Computed values

* tripotassium hydrogen diselenate (K3HSe2O8) (C2/c, no. 15): r2SCAN meta-GGA electron effective mass m_n* (density of states) 0.60 mₑ, N_C (300 K) 1.2e+19 cm⁻³, energy difference between the first and second conduction bands 0.91 eV, effective mass of a hole (m*_h) 5.4 mₑ, valence band DOS mass 6.9 mₑ, N_v at 300 K 4.6e+20 cm⁻³
* Fr2LuAgBr6 (Fm-3m, no. 225): r²SCAN+rVV10 electron effective mass m_n* (density of states) 0.28 mₑ, N_C (300 K) 3.7e+18 cm⁻³, energy difference between the first and second conduction bands 0.88 eV, effective mass of a hole (m*_h) 0.87 mₑ, valence band DOS mass 7.0 mₑ, N_v at 300 K 4.7e+20 cm⁻³
* K2Tl3InBr6 (C2/m, no. 12): r²SCAN+rVV10 electron effective mass m_n* (density of states) 0.93 mₑ, N_C (300 K) 2.2e+19 cm⁻³, energy difference between the first and second conduction bands 0.41 eV, effective mass of a hole (m*_h) 0.58 mₑ, valence band DOS mass 1.8 mₑ, N_v at 300 K 6.2e+19 cm⁻³
* Cu3Mo4O12 (R-3, no. 148): r²SCAN+U electron effective mass m_n* (density of states) 0.84 mₑ, N_C (300 K) 1.9e+19 cm⁻³, energy separation to the next conduction band of the same spin 0.32 eV, energy of the opposite-spin conduction band minimum above the CBM 0.83 eV, effective mass of a hole (m*_h) 0.71 mₑ, valence band DOS mass 2.5 mₑ
* C24H14F12N4O8Rh2 (P-1, no. 2): r²SCAN+rVV10 electron effective mass m_n* (density of states) 5.6 mₑ, N_C (300 K) 3.4e+20 cm⁻³, energy difference between the first and second conduction bands 1.68 eV, effective mass of a hole (m*_h) 6.1 mₑ, valence band DOS mass 17 mₑ, N_v at 300 K 1.8e+21 cm⁻³
* AcNiF6 (C2/m, no. 12): r²SCAN+U electron effective mass m_n* (density of states) 1.3 mₑ, N_C (300 K) 3.7e+19 cm⁻³, energy of the opposite-spin conduction band minimum above the CBM 1.48 eV, effective mass of a hole (m*_h) 1.9 mₑ, valence band DOS mass 2.8 mₑ, N_v at 300 K 1.2e+20 cm⁻³
* cesium tetraiodomercurate (Cs2HgI4) (P2_1/m, no. 11): r²SCAN+rVV10 electron effective mass m_n* (density of states) 0.58 mₑ, N_C (300 K) 1.1e+19 cm⁻³, energy difference between the first and second conduction bands 0.37 eV, effective mass of a hole (m*_h) 0.80 mₑ, valence band DOS mass 1.8 mₑ, N_v at 300 K 6.2e+19 cm⁻³
* Cs2ThAt6 (Fm-3m): r²SCAN+rVV10 electron effective mass m_n* (density of states) 5.8 mₑ, N_C (300 K) 3.5e+20 cm⁻³, energy difference between the first and second conduction bands 0.00 eV, effective mass of a hole (m*_h) 0.96 mₑ, valence band DOS mass 4.0 mₑ, N_v at 300 K 2e+20 cm⁻³
* LuGaSe2 (R-3m, no. 166): r²SCAN+rVV10 electron effective mass m_n* (density of states) 1.9 mₑ, N_C (300 K) 6.6e+19 cm⁻³, energy difference between the first and second conduction bands 0.49 eV, effective mass of a hole (m*_h) 0.21 mₑ, valence band DOS mass 0.21 mₑ, N_v at 300 K 2.4e+18 cm⁻³
* CuScSnSe2S (Cmcm, no. 63): r2SCAN meta-GGA electron effective mass m_n* (density of states) 2.1 mₑ, N_C (300 K) 7.7e+19 cm⁻³, energy difference between the first and second conduction bands 0.10 eV, effective mass of a hole (m*_h) 0.66 mₑ, valence band DOS mass 0.62 mₑ, N_v at 300 K 1.2e+19 cm⁻³
* ZnNiO2 (R-3m, no. 166): r²SCAN+U electron effective mass m_n* (density of states) 0.27 mₑ, N_C (300 K) 3.5e+18 cm⁻³, energy separation to the next conduction band of the same spin 1.46 eV, effective mass of a hole (m*_h) 1.6 mₑ, valence band DOS mass 3.7 mₑ, N_v at 300 K 1.8e+20 cm⁻³
* C2H8N10O2 (P21/c): r²SCAN+rVV10 electron effective mass m_n* (density of states) 8.3 mₑ, N_C (300 K) 6e+20 cm⁻³, energy difference between the first and second conduction bands 0.00 eV, effective mass of a hole (m*_h) 6.5 mₑ, valence band DOS mass 8.1 mₑ, N_v at 300 K 5.8e+20 cm⁻³
* K2CuHgF6 (I4/m, no. 87): r2SCAN meta-GGA electron effective mass m_n* (density of states) 2.2 mₑ, N_C (300 K) 7.9e+19 cm⁻³, energy separation to the next conduction band of the same spin 1.94 eV, energy of the opposite-spin conduction band minimum above the CBM 0.56 eV, effective mass of a hole (m*_h) 2.9 mₑ, valence band DOS mass 2.2 mₑ
* LiEuPSe4 (Ama2, no. 40): r²SCAN+rVV10 electron effective mass m_n* (density of states) 1.1 mₑ, N_C (300 K) 2.7e+19 cm⁻³, energy separation to the next conduction band of the same spin 0.71 eV, valence band DOS mass 26 mₑ, N_v at 300 K 3.3e+21 cm⁻³, separation of the two highest valence bands in the VBM spin channel 0.00 eV
* ZnNiGaO4 (C2/c, no. 15): r²SCAN+U electron effective mass m_n* (density of states) 1.6 mₑ, N_C (300 K) 5.1e+19 cm⁻³, energy separation to the next conduction band of the same spin 1.55 eV, effective mass of a hole (m*_h) 1.8 mₑ, valence band DOS mass 2.0 mₑ, N_v at 300 K 6.9e+19 cm⁻³
* LiSr2TcO6 (P2_1/c, no. 14): r2SCAN meta-GGA electron effective mass m_n* (density of states) 2.2 mₑ, N_C (300 K) 8e+19 cm⁻³, energy difference between the first and second conduction bands 0.00 eV, effective mass of a hole (m*_h) 3.4 mₑ, valence band DOS mass 12 mₑ, N_v at 300 K 1e+21 cm⁻³
* Li2MnN2 (P-3m1): r2SCAN meta-GGA electron effective mass m_n* (density of states) 3.4 mₑ, N_C (300 K) 1.6e+20 cm⁻³, energy separation to the next conduction band of the same spin 0.06 eV, effective mass of a hole (m*_h) 1.3 mₑ, valence band DOS mass 2.6 mₑ, N_v at 300 K 1e+20 cm⁻³
* Ba3Fe2WO9 (P6_3mc, no. 186): r²SCAN+U electron effective mass m_n* (density of states) 3.2 mₑ, N_C (300 K) 1.4e+20 cm⁻³, energy separation to the next conduction band of the same spin 0.09 eV, effective mass of a hole (m*_h) 5.1 mₑ, valence band DOS mass 6.0 mₑ, N_v at 300 K 3.7e+20 cm⁻³
* Cs2AuCl (Cmcm, no. 63): r²SCAN+rVV10 electron effective mass m_n* (density of states) 1.4 mₑ, N_C (300 K) 4e+19 cm⁻³, energy difference between the first and second conduction bands 0.81 eV, effective mass of a hole (m*_h) 0.52 mₑ, valence band DOS mass 1.0 mₑ, N_v at 300 K 2.6e+19 cm⁻³
* C8H5NO6 (C2/c, no. 15): r²SCAN+rVV10 electron effective mass m_n* (density of states) 15 mₑ, N_C (300 K) 1.4e+21 cm⁻³, energy difference between the first and second conduction bands 0.00 eV, effective mass of a hole (m*_h) 7.9 mₑ, valence band DOS mass 10 mₑ, N_v at 300 K 8.3e+20 cm⁻³
* boron monoselenide (BSe) (P-3m1, no. 164): r²SCAN+rVV10 electron effective mass m_n* (density of states) 1.4 mₑ, N_C (300 K) 4.4e+19 cm⁻³, energy difference between the first and second conduction bands 0.57 eV, effective mass of a hole (m*_h) 0.57 mₑ, valence band DOS mass 0.87 mₑ, N_v at 300 K 2e+19 cm⁻³
* Ac2RuO5 (I4/m, no. 87): r2SCAN meta-GGA electron effective mass m_n* (density of states) 6.1 mₑ, N_C (300 K) 3.8e+20 cm⁻³, energy separation to the next conduction band of the same spin 0.00 eV, effective mass of a hole (m*_h) 9.1 mₑ, valence band DOS mass 10 mₑ, N_v at 300 K 8.2e+20 cm⁻³
* K2Mn(PO4)2 (P-3, no. 147): r²SCAN+U electron effective mass m_n* (density of states) 25 mₑ, N_C (300 K) 3.2e+21 cm⁻³, energy separation to the next conduction band of the same spin 0.00 eV, energy of the opposite-spin conduction band minimum above the CBM 0.82 eV, effective mass of a hole (m*_h) 18 mₑ, valence band DOS mass 21 mₑ
* Mg(BH4)2 (F222): r2SCAN meta-GGA electron effective mass m_n* (density of states) 0.79 mₑ, N_C (300 K) 1.7e+19 cm⁻³, energy difference between the first and second conduction bands 0.40 eV, effective mass of a hole (m*_h) 6.5 mₑ, valence band DOS mass 6.4 mₑ, N_v at 300 K 4.1e+20 cm⁻³
* C10H9I3N2 (P-1, no. 2): r²SCAN+rVV10 electron effective mass m_n* (density of states) 2.4 mₑ, N_C (300 K) 9.5e+19 cm⁻³, energy difference between the first and second conduction bands 0.00 eV, effective mass of a hole (m*_h) 2.8 mₑ, valence band DOS mass 5.0 mₑ, N_v at 300 K 2.8e+20 cm⁻³
* Mg2In3TiS8 (R-3m): r2SCAN meta-GGA electron effective mass m_n* (density of states) 1.0 mₑ, N_C (300 K) 2.6e+19 cm⁻³, energy separation to the next conduction band of the same spin 0.00 eV, energy of the opposite-spin conduction band minimum above the CBM 0.19 eV, effective mass of a hole (m*_h) 7.4 mₑ, valence band DOS mass 7.7 mₑ
* SrCdGeSe4 (Ama2, no. 40): r²SCAN+rVV10 electron effective mass m_n* (density of states) 0.45 mₑ, N_C (300 K) 7.7e+18 cm⁻³, energy difference between the first and second conduction bands 0.76 eV, effective mass of a hole (m*_h) 0.74 mₑ, valence band DOS mass 0.90 mₑ, N_v at 300 K 2.1e+19 cm⁻³
* Cs2CrBr2Cl2 (Cmce): r²SCAN+U+rVV10 electron effective mass m_n* (density of states) 5.1 mₑ, N_C (300 K) 2.9e+20 cm⁻³, energy separation to the next conduction band of the same spin 0.00 eV, energy of the opposite-spin conduction band minimum above the CBM 2.02 eV, effective mass of a hole (m*_h) 2.1 mₑ, valence band DOS mass 5.8 mₑ
* Fe5(PO4)2(P2O7)2 (P2_1, no. 4): r²SCAN+U electron effective mass m_n* (density of states) 18 mₑ, N_C (300 K) 1.9e+21 cm⁻³, energy separation to the next conduction band of the same spin 0.00 eV, energy of the opposite-spin conduction band minimum above the CBM 0.26 eV, valence band DOS mass 16 mₑ, N_v at 300 K 1.6e+21 cm⁻³
* Nb4Rh5As5 (I-4, no. 82): r2SCAN meta-GGA electron effective mass m_n* (density of states) 1.1 mₑ, N_C (300 K) 2.7e+19 cm⁻³, energy difference between the first and second conduction bands 0.40 eV, effective mass of a hole (m*_h) 2.0 mₑ, valence band DOS mass 6.2 mₑ, N_v at 300 K 3.9e+20 cm⁻³
* NaMg2IO6 (Pnnm, no. 58): r2SCAN meta-GGA electron effective mass m_n* (density of states) 0.54 mₑ, N_C (300 K) 1e+19 cm⁻³, energy difference between the first and second conduction bands 0.78 eV, effective mass of a hole (m*_h) 2.8 mₑ, valence band DOS mass 3.1 mₑ, N_v at 300 K 1.3e+20 cm⁻³
* Na2NdBiTe4 (P2/m): r²SCAN+rVV10 electron effective mass m_n* (density of states) 0.45 mₑ, N_C (300 K) 7.7e+18 cm⁻³, energy difference between the first and second conduction bands 0.45 eV, effective mass of a hole (m*_h) 0.60 mₑ, valence band DOS mass 0.99 mₑ, N_v at 300 K 2.5e+19 cm⁻³